First-principles data

Formula, Space group, Case, measured, Theory, Remark, Result
SiO2, I-4, "(110) surface, 18.8 Å film", SiO2 (amorphous): ionisation energy = 9.4 eV, PBE, -, ionization potential 8.08 eV
C54-TiSi2, -, "(010) face, 6.1 Å thick layer", TiSi2 (Fddd): work function = 3.95 eV, PBEsol, -, workfunction 4.74 eV
Sr3As4, "Fdd2, no. 43", "(010) face, 13.3 Å thick layer", -, PBEsol, -, electron affinity χ 2.78 eV
TiTaCN, R3m, "(11-20) surface, 4.6 Å film", -, r2SCAN, -, D(E) averaged from about 0.2 eV below to about 0.2 eV above EF 0.451 states/eV per atom
TiCo2Mn, Fm-3m, "(110) surface, 8.0 Å film", -, RPBE, doubtful, total magnetic moment per atom 1.03 μ_B/atom
Nb2PbSrO6, "Fm-3m, no. 225", "Tl_Pb center, substitution level 1/4", -, rSCAN, -, D(E) averaged from about 0.4 eV below to about 0.4 eV above EF 0.287 states/eV per atom
GeCr2SiTe6, R3, "sheet, 1 layer", -, r²SCAN+rVV10, doubtful: it includes the strain energy of another functional's geometry, E_f -0.24 eV/atom
C11b WSi2, -, "(001) face, 7.9 Å thick layer", -, PBE, -, D(E) averaged from about 0.2 eV below to about 0.2 eV above EF 0.618 states/eV per atom
Ga2InN3, "Cm, no. 8", "(010) face, 10.0 Å thick layer", -, PBE, -, ionization potential 5.27 eV
Ga, Cmce, "(010) surface, 7.6 Å film", "Ga (orthorhombic, Cmce): work function = 4.2 eV", PBEsol, -, workfunction 4.43 eV
CrBr3, "R-3, no. 148", "two-dimensional (2D) nanosheet, 2 monolayers", -, LDA, -, electron affinity χ 5.05 eV
Co2KSbAs, "I4mm, no. 107", "(100) face, 7.6 Å thick layer", -, PBEsol, -, D(E) averaged from about 0.2 eV below to about 0.2 eV above EF 0.690 states/eV per atom
osbornite (TiN), -, "(001) face, 4.2 Å thick layer", -, PBEsol, -, surface energy σ 1.58 J m⁻²
AlGaS3, "C2/m, no. 12", -, -, LDA, -, theoretical E_gap 1.01 eV
MnFeNi, P3m1, "(11-20) surface, 4.9 Å film", -, PBE, doubtful, workfunction 4.46 eV
HgCd5S3Te3, "Pm, no. 6", -, -, PBE, -, unit-cell edge length a 7.685 angstrom; b lattice parameter 4.458 angstrom; unit-cell edge length c 10.87 angstrom; ρ_calc 5.537 g/cc; mean distance to the closest neighbouring atom 2.649 angstrom; conventional unit cell angle β 90.47 degrees